We ran HSE06 on beta-MoGe2 (100) (I4/mmm, tetragonal) (d_slab = 8.2 Å) and found that its density of states within about 0.2 eV of the Fermi level is 0.495 states/eV per atom.
When TiPo (11-20) (P63/mmc, hexagonal) (d_slab = 5.6 Å) is calculated with PBEsol, the work function is 3.95 eV.
We ran r2SCAN on Pd2AuBi (110) (Fm-3m, cubic) (d_slab = 9.3 Å) (remark: doubtful) and found that its density of states within about 0.2 eV of the Fermi level is 0.433 states/eV per atom.
When Be2Zn2Te3S (Cm, monoclinic) is calculated with mTASK, the hole mass (harmonic mean over directions) is 0.302 m_e.
We ran LDA on a neutral interstitial copper atom in In2Al5Sb7 (I-4m2, tetragonal) (28-atom supercell) and found that its calculated gap between filled and empty levels is 0.000 eV.
When HfMn2P2 (100) (I4/mmm, tetragonal) (d_slab = 3.8 Å) is calculated with PBEsol, the surface energy is 2.10 J/m2.
We ran r2SCAN+D3(BJ)-ATM on arsenic incorporated on the sulfur sublattice (site 2 of 2) in ZnIn2S2Se2 (P1, triclinic) (1 out of 10) and found that its net spin moment of the cell is 1 μB and its largest spin moment on one atom is 0.422 μB.
When Ba substituting for La (site 2 of 2) in La3Y12Sc (P4/mmm) (1 in 6) is calculated with PET-OMat-S (machine-learned potential), the substitution energy is 0.82 eV.
We ran rev-vdW-DF2 on a neutral Te vacancy in Ga2TeSe (P-6m2) (32-atom cell) and found that its mean outward shift of the defect site's first shell of neighbours is -0.272 Å and its largest shift of a host atom is 0.287 Å.
When PtPd3 (11-20) (P-6m2, hexagonal) (d_slab = 4.1 Å) is calculated with HSE06 (remark: doubtful: it includes the strain energy of another functional's geometry), the surface energy is 1.67 J/m2.
We ran PBEsol on CoCu3In6 (11-20) (P3m1, trigonal) (d_slab = 4.5 Å) and found that its surface energy is 0.85 J/m2.
We ran r2SCAN on the (100) surface of CoPt2Cu (I4/mmm) (7.6 Å film) and found that its calculated band gap is 0.00 eV.
When a neutral vacancy on the niobium sublattice in YNbAsO (P4/nmm, tetragonal) (32-atom supercell) is calculated with r2SCAN, the density of states within about 0.4 eV of the Fermi level is 0.301 states/eV per atom.
When La5NiTe2 (010) (Pbam, orthorhombic) (d_slab = 12.5 Å) is calculated with r2SCAN, the work function is 2.76 eV.
We ran HSE06 on Ta2NbW3 (010) (Cmmm, orthorhombic) (d_slab = 13.6 Å) and found that its density of states within about 0.2 eV of the Fermi level is 0.683 states/eV per atom.
We ran GW (G0W0 from r2SCAN) on a neutral tellurium antisite on the sulfur site (site 5 of 5) in Mo4S5Te3 (Pm, monoclinic) (24-atom supercell) and found that its calculated widest gap near the Fermi level is 1.086 eV and its calculated gap between filled and empty levels is 1.086 eV.
We ran LDA on TiTaIr2 (P4/mmm) and found that its density of states within about 0.4 eV of the Fermi level is 0.618 states/eV per atom.
We ran r2SCAN on CaPtAuAl2 (P4/nmm) and found that its formation energy is -0.90 eV/atom.
When Rh2MoO6 (001) (P42/mnm, tetragonal) (d_slab = 18.0 Å) is calculated with HSE06 (remark: doubtful), the calculated smallest direct gap is 0.750 eV.
We ran r2SCAN on Pd4Au3In2 (001) (C2/m, monoclinic) (d_slab = 8.3 Å) (remark: doubtful) and found that its density of states within about 0.2 eV of the Fermi level is 0.337 states/eV per atom.
We ran PBEsol on the (100) surface of Y5Bi4Se (I4/m) (9.7 Å film) and found that its work function is 3.66 eV.
When a film, in (110) orientation, of AgBr (roughly 14 Å in thickness, outermost Ag sites occupied by Na) is calculated with PBEsol, the ionization potential is 4.45 eV.
When Mg3Rh2Cu (P4/mmm) is calculated with r2SCAN, the density of states within about 0.2 eV of the Fermi level is 0.314 states/eV per atom.
When BeCdSnSiP4 (I-4, tetragonal) is calculated with HSE06, the volume is 20.6 Å³/atom.
We ran Stillinger-Weber (force field) on Zn3Se2Te (Cc, monoclinic) (remark: without LO-TO splitting) and found that its highest zone-center phonon is 324 cm-1.
We ran HSE06 on PtAg2 (100) (P2/m, monoclinic) (d_slab = 13.9 Å) (remark: doubtful) and found that its work function is 4.68 eV.
When a neutral vacancy on the gold sublattice in Ba2Au (I4/mmm, tetragonal) (27-atom supercell) is calculated with HSE06, the density of states within about 0.4 eV of the Fermi level is 0.839 states/eV per atom.
When sodium incorporated on the calcium sublattice (8-fold site) in Ca2Ir2GaSi (P4mm, tetragonal) (1 out of 8) is calculated with SevenNet-l3i5 (machine-learned potential), the substitution energy is 1.06 eV.
We ran PET-MAD-S 1.6 (machine-learned potential) on CaAg2Zn2 (100) (I4/mmm, tetragonal) (d_slab = 8.3 Å) and found that its surface energy is 0.86 J/m2.
When MoRuAl (110) (I4mm, tetragonal) (d_slab = 10.4 Å) is calculated with r2SCAN+SOC, the surface energy is 2.57 J/m2.
We ran rVV10 on a two-dimensional structure of V2Sn3S10 (C2/m, monoclinic) (N = 2 layers) and found that its magnetic moment is 0.13 μB/atom.
When phosphorus incorporated on the sulfur sublattice (next to 2 Ca and 4 Sn) in CaSn3S4 (Cmmm, orthorhombic) (1 out of 16) is calculated with r2SCAN+SOC (remark: doubtful: it includes the strain energy of another functional's geometry), the substitution energy is 1.36 eV.